First-principles data

With r2SCAN+rVV10, we obtain for C6H15ClN2O [P21] a modulus of the chlorine nuclear quadrupole coupling e²Qq/h of 6.66 MHz and a highest Cl NQR frequency of 3.43 MHz.